Simulation summary

YTaSn (space group #129) was studied in r2SCAN meta-GGA, where its N(E$_F$) with SOC equals 0.40 per eV per atom.

Ta4Mn5Al (space group P4/mmm) was studied in r2SCAN meta-GGA, where its N(E$_F$) with SOC equals 0.30 per eV per atom and its cohesive energy per atom with spin-orbit coupling (SOC) equals 5.11 eV/atom.